Computed values

Formula & System & Theory & Remark & Result \\
\hline
amorphous ternary oxide containing gallium and zinc in a mole ratio of 1 to 1 & O atom (bonded to 2 Ga and 1 Zn; 1.74 Å from the defect) at interstitial H (charge -1; as a hydroxyl; nearest metals Zn at 2.4 Å, Zn at 2.5 Å, Ga at 2.6 Å, Ga at 2.7 Å and Zn at 2.7 Å) & LAK on r2SCAN geometries & such values missed their lab check; a learned potential made the glass; metals trap two of the electrons; includes a lasting rearrangement of the glass; the sign means little, as η is near 1 & ¹⁷O quadrupole coupling constant (C_Q) -4.22 MHz \\
amorphous Ga-Zn oxide (Ga:Zn = 1:5) & O atom (bonded to 4 Zn at 1.87 to 2.02 Å) (the lower in coupling of 2 such), defect-free, quenched sample 6 & HSE06 on r2SCAN geometries & such values missed their lab check; a learned potential made the glass; the sign means little, as η is near 1 & ¹⁷O quadrupole coupling constant (C_Q) -2.39 MHz \\
amorphous InGaZnO_x (In/Ga/Zn molar ratio 3/2/1) & O atom (neighbours Ga at 2.02 Å (which has 4 O), In at 2.17 Å (6 O), In at 2.23 Å (6 O), In at 2.23 Å (5 O); 2.44 Å from the defect) at an O vacancy holding one H (charge +1; as H on metal; the missing O was bonded to 2 In and 1 Ga; nearest metals Ga at 1.8 Å, In at 2.2 Å, In at 2.3 Å, In at 3.6 Å and Ga at 3.7 Å) & LAK on r2SCAN geometries & such values missed their lab check; a learned potential made the glass & ¹⁷O quadrupole coupling constant (C_Q) 2.94 MHz; asymmetry parameter of the nuclear quadrupole interaction 0.48 \\
amorphous Ga$_{2}$O$_{3}$ & O atom (bonded to 3 Ga at 1.82 to 1.95 Å), quenched, defect-free, sample ID 7 & r2SCAN & such values missed their lab check; a learned potential made the glass & ¹⁷O quadrupole coupling constant (C_Q) 6.27 MHz; asymmetry parameter of the nuclear quadrupole interaction 0.27 \\
amorphous ternary oxide containing indium and zinc in a mole ratio of 2 to 1 & O atom (bonded to 3 In and 1 Zn at 2.09 to 2.20 Å), quenched, defect-free, sample ID 6 & HSE06 on r2SCAN geometries & such values missed their lab check; a learned potential made the glass & ¹⁷O quadrupole coupling constant (C_Q) 3.39 MHz \\
amorphous In-Ga-Zn oxide (In:Ga:Zn = 10:1:1) & O atom (bonded to 3 In and 1 Ga; 3.21 Å from the defect) at an O vacancy (charge +2; the missing O was bonded to 2 In and 1 Ga; nearest metals Ga at 2.1 Å, In at 2.4 Å, In at 2.4 Å, Zn at 2.9 Å and In at 3.5 Å) & r2SCAN & such values missed their lab check; a learned potential made the glass & ¹⁷O quadrupole coupling constant (C_Q) -4.01 MHz; asymmetry parameter of the nuclear quadrupole interaction 0.25 \\
amorphous InGaZnO_x (In/Ga/Zn molar ratio 1/3/6) & O atom (bonded to 1 In, 1 Ga and 1 Zn at 1.84 to 2.16 Å), quenched, defect-free, sample ID 7 & r2SCAN & such values missed their lab check; a learned potential made the glass & ¹⁷O quadrupole coupling constant (C_Q) 5.14 MHz; asymmetry parameter of the nuclear quadrupole interaction 0.62 \\
amorphous ternary oxide containing indium and gallium in a mole ratio of 2 to 1 & O atom (bonded to 3 In and 1 Ga; 2.85 Å from the defect) at an O vacancy holding one H (charge +1; as H on metal; the missing O was bonded to 2 In and 1 Ga; nearest metals Ga at 1.9 Å, In at 2.1 Å, In at 2.2 Å, In at 3.4 Å and In at 3.6 Å) & r2SCAN & such values missed their lab check; a learned potential made the glass & ¹⁷O quadrupole coupling constant (C_Q) 2.34 MHz; asymmetry parameter of the nuclear quadrupole interaction 0.69 \\
amorphous ternary oxide containing indium and gallium in a mole ratio of 1 to 2 & O atom (of a hydroxyl; neighbours In at 2.18 Å (which has 5 O), In at 2.21 Å (5 O); H at 0.970 Å; 0.97 Å from the defect) at interstitial H (charge -1; as a hydroxyl; nearest metals Ga at 2.3 Å, In at 2.5 Å, In at 2.5 Å, In at 2.8 Å and Ga at 3.1 Å) & HSE06 on r2SCAN geometries & such values missed their lab check; a learned potential made the glass; metals trap two of the electrons, and in HSE06 such forms are almost never as stable as charge +1; includes a lasting rearrangement of the glass & ¹⁷O quadrupole coupling constant (C_Q) 7.35 MHz; asymmetry parameter of the nuclear quadrupole interaction 0.66 \\
amorphous ternary oxide containing gallium and zinc in a mole ratio of 1 to 2 & O atom (bonded to 1 Ga and 3 Zn at 1.93 to 2.04 Å), quenched, defect-free, sample ID 6 & r2SCAN & such values missed their lab check; a learned potential made the glass & ¹⁷O quadrupole coupling constant (C_Q) 1.37 MHz; asymmetry parameter of the nuclear quadrupole interaction 0.73 \\
amorphous In-Ga-Zn oxide (In:Ga:Zn = 1:4:1) & O atom (bonded to 1 In and 2 Ga; 2.94 Å from the defect) at interstitial H (charge +1; as a hydroxyl; nearest metals Ga at 2.4 Å, Zn at 2.5 Å, In at 2.6 Å, In at 2.8 Å and Zn at 3.4 Å) & r2SCAN & such values missed their lab check; a learned potential made the glass & ¹⁷O quadrupole coupling constant (C_Q) 4.94 MHz; asymmetry parameter of the nuclear quadrupole interaction 0.38 \\
amorphous ternary oxide containing indium and gallium in a mole ratio of 1 to 5 & O atom (bonded to 1 In and 2 Ga; 2.34 Å from the defect) at an O vacancy (charge +2; the missing O was bonded to 1 In and 2 Ga; nearest metals Ga at 2.4 Å, Ga at 2.6 Å, In at 2.6 Å, In at 3.0 Å and Ga at 3.1 Å) & HSE06 on r2SCAN geometries & such values missed their lab check; a learned potential made the glass; includes a lasting rearrangement of the glass & ¹⁷O quadrupole coupling constant (C_Q) 6.84 MHz \\
amorphous In-Zn oxide (In:Zn = 1:1) & O atom (bonded to 2 In and 1 Zn at 1.98 to 2.06 Å), defect-free, quenched sample 7 & HSE06 on r2SCAN geometries & such values missed their lab check; a learned potential made the glass & ¹⁷O quadrupole coupling constant (C_Q) 5.66 MHz \\
amorphous InGaZnO_x (In/Ga/Zn molar ratio 2/3/1) & O atom (bonded to 1 In, 1 Ga and 2 Zn at 1.90 to 2.11 Å), quenched, defect-free, sample ID 4 & r2SCAN & such values missed their lab check; a learned potential made the glass & ¹⁷O quadrupole coupling constant (C_Q) -1.95 MHz; asymmetry parameter of the nuclear quadrupole interaction 0.82 \\
amorphous ternary oxide containing indium and zinc in a mole ratio of 5 to 1 & O atom (bonded to 3 In at 2.04 to 2.12 Å), quenched, defect-free, sample ID 3 & r2SCAN & such values missed their lab check; a learned potential made the glass & ¹⁷O quadrupole coupling constant (C_Q) 4.70 MHz; asymmetry parameter of the nuclear quadrupole interaction 0.44 \\
amorphous InGaZnO_x (In/Ga/Zn molar ratio 5/1/6) & O atom (bonded to 4 Zn; 3.97 Å from the defect) at an O vacancy with one H 2.7 Å away (charge -1; as H on metal; the missing O was bonded to 2 In and 2 Zn; the metals nearest to the vacant site are In at 1.7 Å, Zn at 1.9 Å, In at 2.0 Å, Zn at 2.7 Å and Ga at 3.6 Å) & HSE06 on r2SCAN geometries & such values missed their lab check; a learned potential made the glass; it may ionize in a larger cell; metals trap two of the electrons, and in HSE06 such forms are almost never as stable as charge +1 & ¹⁷O quadrupole coupling constant (C_Q) 2.47 MHz \\
amorphous InGaZnO_x (In/Ga/Zn molar ratio 1/1/4) & O atom (bonded to 1 In and 2 Zn; 3.03 Å from the defect) at interstitial H (charge -1; as a hydroxyl; nearest metals Zn at 2.5 Å, Zn at 2.5 Å, In at 2.7 Å, Zn at 2.7 Å and Zn at 2.8 Å) & LAK on r2SCAN geometries & such values missed their lab check; a learned potential made the glass; metals trap two of the electrons, and in HSE06 such forms are almost never as stable as charge +1; includes a lasting rearrangement of the glass & ¹⁷O quadrupole coupling constant (C_Q) 3.96 MHz \\
amorphous InGaZnO_x (In/Ga/Zn molar ratio 3/1/1) & O atom (bonded to 3 In and 1 Ga; 3.56 Å from the defect) at interstitial H (charge +1; as a hydroxyl; nearest metals Ga at 2.4 Å, In at 2.6 Å, Ga at 2.6 Å, In at 2.9 Å and In at 2.9 Å) & HSE06 on r2SCAN geometries & such values missed their lab check; a learned potential made the glass & ¹⁷O quadrupole coupling constant (C_Q) 4.14 MHz \\
amorphous ternary oxide containing indium and zinc in a mole ratio of 1 to 2 & O atom (bonded to 1 In and 3 Zn at 1.92 to 2.22 Å), quenched, defect-free, sample ID 5 & r2SCAN & such values missed their lab check; a learned potential made the glass & ¹⁷O quadrupole coupling constant (C_Q) 0.93 MHz; asymmetry parameter of the nuclear quadrupole interaction 0.48 \\
amorphous In-Zn oxide (In:Zn = 1:5) & O atom (bonded to 3 Zn at 1.93 to 1.96 Å), defect-free, quenched sample 4 & HSE06 on r2SCAN geometries & such values missed their lab check; a learned potential made the glass; the sign means little, as η is near 1 & ¹⁷O quadrupole coupling constant (C_Q) 4.48 MHz \\
amorphous ternary oxide containing gallium and zinc in a mole ratio of 5 to 1 & O atom (bonded to 3 Ga; 1.42 Å from the defect) at an O vacancy (charge +2; the missing O was bonded to 3 Ga; nearest metals Ga at 1.6 Å, Ga at 2.2 Å, Ga at 2.6 Å, Ga at 3.3 Å and Ga at 3.4 Å) & r2SCAN & such values missed their lab check; a learned potential made the glass; includes a lasting rearrangement of the glass & ¹⁷O quadrupole coupling constant (C_Q) 5.71 MHz; asymmetry parameter of the nuclear quadrupole interaction 0.89 \\
amorphous InGaZnO_x (In/Ga/Zn molar ratio 2/1/3) & O atom (bonded to 3 In at 2.05 to 2.14 Å), quenched, defect-free, sample ID 7 & HSE06 on r2SCAN geometries & such values missed their lab check; a learned potential made the glass & ¹⁷O quadrupole coupling constant (C_Q) 3.63 MHz \\
amorphous InGaZnO_x (In/Ga/Zn molar ratio 4/1/1) & O atom (bonded to 4 In; to 3 In without the defect; 3.14 Å from the defect) at interstitial H (charge +1; as a hydroxyl; nearest metals Ga at 2.7 Å, In at 2.7 Å, In at 2.8 Å, In at 2.9 Å and In at 3.0 Å) & LAK on r2SCAN geometries & such values missed their lab check; a learned potential made the glass; includes a lasting rearrangement of the glass & ¹⁷O quadrupole coupling constant (C_Q) 2.25 MHz \\
non-crystalline InGaZnO$_{4}$ formed by cooling at 270 kelvin per picosecond & O atom (bonded to 2 In and 1 Ga; 2.35 Å from the defect) at interstitial H (charge +1; as a hydroxyl; nearest metals Ga at 2.4 Å, Zn at 2.5 Å, Ga at 3.2 Å, Ga at 3.3 Å and In at 3.4 Å) & r2SCAN & such values missed their lab check; a learned potential made the glass & ¹⁷O quadrupole coupling constant (C_Q) 4.57 MHz; asymmetry parameter of the nuclear quadrupole interaction 0.60 \\